Within HSE06 hybrid DFT, N on C's site next to S on C's site in 4H-SiC (P63mc) (4H polytype, charge 0, spin 1/2, on the hexagonal site of C and the quasi-cubic site of C, about Cs symmetry, nucleus: C with 4 Si at 1.89 to 1.90 Å, 3.56 Å from the atom with the most spin) (remark: probably depends on the cell's size) is found to have a principal ¹³C hyperfine coupling constant of smallest magnitude of 29.9 MHz, a ¹³C hyperfine tensor eigenvalue with the second-largest absolute value of 29.9 MHz, a largest-magnitude principal value of the ¹³C hyperfine tensor of 30.3 MHz and a core spin-polarisation contribution to the ¹³C Fermi contact term of 0.91 MHz.